DFT results

Task: estimate the HSE06 result for neutral Pt on the Rh site (Pt_Rh) in Sn3PtRh2La3 [#157] (27-atom cell).
Answer: density of states within about 0.4 eV of the Fermi level 0.376 states/eV per atom

Task: estimate the r²SCAN result for Ca-site Na (Na_Ca) (site 2 of 3) in Ca5Sr3 [#65] (1 in 20).
Answer: density of states within about 0.4 eV of the Fermi level 1.117 states/eV per atom

Q: What does HSE06 give for Ga-site Al (Al_Ga) in GaNi6W [#123] (1 in 4)?
A: The density of states within about 0.4 eV of the Fermi level is 0.525 states/eV per atom.

Q: What does GAM give for Ti-site vanadium in AlCu2Ti [#225] (12.5% V)?
A: The density of states within about 0.4 eV of the Fermi level is 0.553 states/eV per atom, the spin polarisation near the Fermi level is 15.40 %, the net spin moment of the cell is 1.754 μB and the largest spin moment on one atom is 1.960 μB.

Task: estimate the HSE06 result for Ta substituting for Sc in ScNiZn4 [Pmma] (1 in 4).
Answer: density of states within about 0.4 eV of the Fermi level 0.338 states/eV per atom

Task: estimate the r²SCAN result for a neutral Sn vacancy in Au2SnSb2 [R-3m] (35-atom cell).
Answer: density of states within about 0.4 eV of the Fermi level 0.440 states/eV per atom

Task: estimate the PBEsol result for Co substituting for Fe in V4FeGe3 [C2/c] (1 in 4).
Answer: density of states within about 0.4 eV of the Fermi level 0.896 states/eV per atom, spin polarisation near the Fermi level -3.78 %, net spin moment of the cell 6.857 μB and largest spin moment on one atom 1.810 μB

Task: estimate the PBEsol result for Au3Pt2Cr3 [#65] (remark: not the ground state; doubtful: it relaxed to a cell whose proportions differ from the given one's by over 8%).
Answer: density of states within about 0.4 eV of the Fermi level 1.023 states/eV per atom, spin polarisation near the Fermi level 48.43 %, shear modulus (Hill average) 55.66 GPa, Young's modulus (Hill average) 149.5 GPa, highest zone-centre vibration of the computed cell 244.4 cm⁻¹ and largest spin moment on one atom 3.399 μB

Task: estimate the PBEsol result for C-site Cl (Cl_C) in Mo3TaCN3 [#156] (1 in 4) (remark: doubtful: the average over energy may be far from the value at the Fermi level itself, and can even change the other way).
Answer: density of states within about 0.4 eV of the Fermi level 0.367 states/eV per atom

Q: What does HSEsol give for Ga-site Ge (Ge_Ga) (4-fold site) in Ga4Ba [#139] (1 in 20)?
A: The density of states within about 0.4 eV of the Fermi level is 0.208 states/eV per atom.

Task: estimate the PBEsol result for In-site W (W_In) in inverse perovskite InSc3N (1 in 8).
Answer: density of states within about 0.4 eV of the Fermi level 0.536 states/eV per atom

Q: What does SOGGA give for Pd2Co2Fe [#2]?
A: The density of states within about 0.4 eV of the Fermi level is 1.003 states/eV per atom, the spin polarisation near the Fermi level is -57.72 % and the largest spin moment on one atom is 2.752 μB.

Q: What does r²SCAN give for a neutral Rh monovacancy (V_Rh) (11-fold site) in Sn3Rh6SrAs [#187] (33-atom cell)?
A: The density of states within about 0.4 eV of the Fermi level is 0.431 states/eV per atom.

Task: estimate the r²SCAN result for Pt-site Ni (Ni_Pt) (next to 2 Cu and 10 Pt) in CuPt8 [#139] (12.5% Ni).
Answer: density of states within about 0.4 eV of the Fermi level 1.085 states/eV per atom, spin polarisation near the Fermi level -19.53 % and largest spin moment on one atom 1.079 μB

Task: estimate the LDA result for Cu3Au-type Ir3Ti.
Answer: density of states within about 0.4 eV of the Fermi level 0.722 states/eV per atom

Q: What does SG4 give for Hf-site Nb (Nb_Hf) in AlCuRhHf [#216] (1 in 8)?
A: The density of states within about 0.4 eV of the Fermi level is 0.568 states/eV per atom.

Q: What does PBEsol give for a neutral Ta monovacancy (V_Ta) in Ti3TaC4 [#221] (32-atom cell)?
A: The density of states within about 0.4 eV of the Fermi level is 0.246 states/eV per atom.

Q: What does HSE12 give for neutral Zr on the Ge site (Zr_Ge) in Zr5Ge2Sb [#69] (32-atom cell)?
A: The density of states within about 0.4 eV of the Fermi level is 0.543 states/eV per atom.

Task: estimate the HSE06 result for Ti3Ru [Cmcm].
Answer: density of states within about 0.4 eV of the Fermi level 0.589 states/eV per atom

Task: estimate the SOGGA11 result for a neutral Co monovacancy (V_Co) (site 1 of 2) in Al4Co3Rh [#123] (32-atom cell) (remark: doubtful).
Answer: density of states within about 0.4 eV of the Fermi level 0.457 states/eV per atom, spin polarisation near the Fermi level 0.61 % and net spin moment of the cell 0.236 μB

Q: What does PBEsol give for Cu2ScMg [#225]?
A: The density of states within about 0.4 eV of the Fermi level is 0.640 states/eV per atom.

Task: estimate the HSE03 result for a neutral O interstitial in RuI3 [P63/mcm] (24-atom cell) (remark: doubtful: the cells may differ in a second way, such as a distortion that only some of them made, so their differences needn't come from the stated change).
Answer: density of states within about 0.4 eV of the Fermi level 0.166 states/eV per atom

Q: What does PBEsol give for neutral O at an interstitial site (O_i) in Mo2Si [#140] (24-atom cell)?
A: The density of states within about 0.4 eV of the Fermi level is 0.654 states/eV per atom.

Q: What does PBEsol give for Zn-site Ni (Ni_Zn) in Ga3Zn3Hf [#166] (8.33% Ni)?
A: The density of states within about 0.4 eV of the Fermi level is 0.381 states/eV per atom.